Al2Ga2SSeTe2, free-standing 2D crystal | PBEsol+D3 (remark: doubtful: it includes the strain energy of another functional's geometry) | mixing energy relative to isostructural Ga4Te2SeS and Al4Te2SeS sheets: 0.009 meV per atom
AlGa3Te2SeS, sheet | DFT-PBEsol | mixing energy relative to isostructural Ga4Te2SeS and Al4Te2SeS sheets: -3.695 meV per atom